First-principles data

| Crystal | Symmetry | Case | Functional | Remark | Result |
|---|---|---|---|---|---|
| an isolated pair of neutral Na and Co atoms | - | lowest electronic state found, relative to the separate atoms | scalar-relativistic CCSD(T) | not checked against measurements | interatomic potential energy U(r) at r = 1.8 Å 1.191 eV; interatomic potential energy U(r) at r = 2 Å 0.096 eV; interatomic potential energy U(r) at r = 2.2 Å -0.473 eV |
| Si$_3$Ge (P-4m2) doped with phosphorus to 1.5×10²¹ atoms/cm³ (occupying 4.17% of the Si sites) | - | ordered alloy, periodic array of neutral dopants, site beside 4 Si, at the undoped r2SCAN lattice, site symmetry -42m, no spin-orbit coupling | LAK on r2SCAN geometries | not checked against measurements; another form is close in energy, and other methods may prefer it | number of free electrons per dopant atom 1 |
| fluorite-type CoSi2 | Fm-3m | Zn on Co's site | r²SCAN | not checked against measurements | V$_{rel}$ 7.0 Å^3; strain derivative of the formation energy under tensile biaxial strain in the (001) plane -69 meV/%; strain derivative of the defect formation energy under uniaxial tension along [100] -21 meV/% |
| electron-attachment-induced cleavage of vapor-phase ReO$_2$(OH) into neutral ReO(OH) and the atomic oxygen anion | - | - | B2GP-PLYP-D3(BJ)//ωB97X-D3(BJ) | not checked against measurements | thermodynamic energy threshold E$_{thr}$ at 0 K 5.80 eV |
| W(110)/a-Al$_2$O$_3$/W(110) (+6.2 O/nm²) | - | O atom (bonded to 3 W at 2.04 to 2.20 Å; 1.3 Å outside the electrode's outer plane) in a stack | r2SCAN ΔSCF | atoms' shifts narrowly missed their lab check; one small model of the interface; the stack has a lower, rebuilt form; the shift's zero is unsure by a few tenths of an eV | core-level shift (CLS) of O 1s from its mean binding energy in amorphous Al$_2$O$_3$ between 3 and 5.5 Å from the metal -1.34 eV |
| a-SiO$_2$ slab with 4.1 surface OH per nm² | - | reaction [C7H17NO2Si]H* + Hf(NMe2)4 → [C7H17NO2Si]Hf(NMe2)3* + HNMe2 (Hf(NMe2)4 = tetrakis(dimethylamido)hafnium) at a full inhibitor layer of (3-aminopropyl)triethoxysilane (bound by APTES + H* → SiC7H18NO2* + C2H6O; 1.4 per nm²), 1.45 nm² slab cell, gas phase at 10 Pa | transition-state theory on rev-vdW-DF2//r2SCAN+rVV10 | not checked against measurements; a higher saddle may lie on the way; one patch of a glass that a learned potential made; the slab has a lower form; with estimated vibrations | log10(r$_{net}$ / s⁻¹) per site at 150 °C, competing reactions neglected -0.1; log10(r$_{net}$ / s⁻¹) per site at 250 °C, competing reactions neglected -0.6; log10(r$_{net}$ / s⁻¹) per site at 350 °C, competing reactions neglected -0.9 |
| c-Si (Fd-3m) containing 1.5×10²¹ B atoms per cm³ on lattice sites (3.12 at.%) | - | regularly spaced neutral dopants, constrained to the pristine r2SCAN cell, no SO coupling | TASK on r2SCAN geometries | not checked against measurements | valence-band shift ΔE$_v$ relative to the undoped crystal, aligned at the host cores 0.168 eV; band-unfolding weight of the VBM state 99 %; B contribution to the valence band maximum 4.3 %; shift of the conduction band minimum on doping, referenced to the host atomic cores 0.146 eV; Bloch spectral weight of the CB edge 99 %; projection of the CBM state onto B 1.3 % |
| amorphous InGaZnO$_4$ | - | O atom (bonded to 3 In and 1 Ga; 3.07 Å from the defect) at an O vacancy (charge 0; the missing O was bonded to 1 In, 2 Ga and 1 Zn; nearest metals Ga at 1.5 Å, Ga at 1.7 Å, Zn at 2.2 Å, In at 2.4 Å and Ga at 3.5 Å) | r²SCAN | not checked against measurements; a learned potential made the glass; with the core hole its sign may differ | initial-state contribution to the O 1s binding energy shift from the average over O atoms in the defect-free film 0.26 eV; initial-state O 1s core-level binding energy shift relative to the same atom in the defect-free structure -0.08 eV |
| reaction Mo(N(CH3)2)* → Mo* + N(CH3)2* on Si-terminated hexagonal MoSi2(10-11) | - | - | optB88-vdW//rev-vdW-DF2 | the same calculation in rev-vdW-DF2 missed its lab check; the saddle has no imaginary mode on a rigid slab | intrinsic activation energy of the surface step, from the adsorbed reactant 0.82 eV |
| hexagonal La$_2$O$_3$ | P-3m1, No. 164 | tin incorporated on the lanthanum sublattice (SnLa), charge -1, atom: Sn with 4 O at 2.19 to 2.30 Å, part of the defect | r²SCAN | - | ground-state Bader charge of Sn 1.35 e |
| CoAl | Pm-3m | S migration by the interstitial mechanism, under 1 bar of S2, as if the solution stayed dilute and no compound formed | PBEsol + harmonic transition-state theory on rescaled r2SCAN geometries and vibrations | not checked against measurements; run without spin, though r2SCAN would give the crystal moments; the small cell strains the interstitial, raising its energy; the small cell strains the saddle, raising its energy | log₁₀ of the permeability Φ (atoms m⁻¹ s⁻¹) at 100 °C -49.5; log₁₀ of the permeability Φ (atoms m⁻¹ s⁻¹) at 400 °C -19.6; log₁₀ of the permeability Φ (atoms m⁻¹ s⁻¹) at 800 °C -5.8 |
| one Bi adatom on free-standing graphene with an alternating N,O rim-substituted divacancy (4 substituted sites) | - | - | HSE06+rVV10 on r2SCAN+rVV10 geometries | not checked against measurements; the highest hop lies on one face, not in the crossing | ΔE‡ for passage through the sheet, relative to the landing site 1.80 eV |
| the reaction Al(CH3)Cl* → AlCl* + CH3* on Ru(0001) | - | - | rev-vdW-DF2 | this method missed its lab check; no saddle was found on the path | barrier along the proposed path, relative to the adsorbed reactant 0.23 eV |
| amorphous phase of In-Ga-Zn-O with 5:1:6 cation stoichiometry | - | O atom (bonded to 3 In and 1 Zn; 2.86 Å from the defect) at an O vacancy holding one H (charge -1; as H on metal; the missing O was bonded to 1 In and 3 Zn; nearest metals Zn at 1.6 Å, Zn at 1.8 Å, In at 2.0 Å, Zn at 2.2 Å and Zn at 3.1 Å) | HSE06 on r2SCAN geometries | such values missed their lab check; a learned potential made the glass; it may ionize in a larger cell; metals trap two of the electrons, and in HSE06 such forms are almost never as stable as charge +1; the sign means little, as η is near 1 | nuclear quadrupole coupling constant C_Q of ¹⁷O 1.46 MHz |
| β-Si3N4(0001) with 6.0 OH and 6.0 NH per nm² | - | reaction O-H* + Ru(cymene)(chd) → O-Ru(chd)(cymene·H)* (Ru(cymene)(chd) = (1,3-cyclohexadiene)(p-cymene)ruthenium), 1.50 nm² cell, gas at 10 Pa | transition-state theory on ωB97M-V//r2SCAN+rVV10 | r2SCAN+rVV10 missed its lab check on sticking probabilities; a lower path may exist; the product can fall back, so it assumes a further step that takes 1 s; the saddle may be that of another motion; the slab has a lower form; with estimated vibrations | log10(r$_{net}$ / s⁻¹) per site at 150 °C, competing reactions neglected -16.5; log10(r$_{net}$ / s⁻¹) per site at 250 °C, competing reactions neglected -16.5; log10(r$_{net}$ / s⁻¹) per site at 350 °C, competing reactions neglected -16.5; log10(r$_{net}$ / s⁻¹) per site at 450 °C, competing reactions neglected -16.5 |
| InN | - | boron interstitial (B$_{\mathrm{i}}$), μ$_i$ = μ$_i$(pure element) for every species | r2SCAN with HSE06 band edges | an unsure finite-size correction; a lower state may be missing; not checked against measurements | formation energy (E$_F$ = E$_g$/2) -1.52 eV; defect charge state q (E$_F$ at midgap) 3 e |